Computed values

AgSbP2S6 (P-1) was studied in r2SCAN+rVV10, where its Ag 4d orbital occupancy per atom equals 9.9, its VBM-referenced center of mass of the occupied Ag 4d partial DOS equals -2.95 eV, its Sb 5s orbital occupancy per atom equals 1.9, its VBM-referenced center of mass of the occupied Sb 5s partial DOS equals -8.29 eV, its Sb 5p orbital occupancy per atom equals 2.3 and its P 3p orbital occupancy per atom equals 2.9.
Within r2SCAN, V6PtGa5 (Immm) (remark: metallic, and in good metals electrons carry most of the heat) is found to have a B/G of 2.35, a longitudinal speed of sound of 5.08 km/s, a transverse wave speed cT of 2.65 km/s, an average sound velocity of 2.96 km/s, a TD of 364 K and a lower limit of lattice thermal conductivity of 0.98 W/(m·K).
NiCu5 (C2/m) was studied in r2SCAN, where its interband part of Im ε(ω) at a photon energy of 0.5 eV equals 23, its interband part of Im ε(ω) at a photon energy of 0.75 eV equals 19, its interband part of Im ε(ω) at a photon energy of 1 eV equals 22, its interband part of Im ε(ω) at a photon energy of 1.25 eV equals 25, its interband part of Im ε(ω) at a photon energy of 1.5 eV equals 23 and its interband part of Im ε(ω) at a photon energy of 2 eV equals 15.
Pt4CuZnAl2 (R-3m) was studied in r2SCAN, where its unscreened free-carrier plasma energy ħω_p equals 7.31 eV, its minimum Drude plasma frequency over polarization directions equals 6.89 eV, its lowest bulk plasmon energy equals 19.79 eV, its LSPR quality factor −ε′/ε″ (λ = 633 nm) equals 0.56, its opaque-surface solar absorptance α_sol equals 31 % and its VLT (10 nm film) equals 39 %.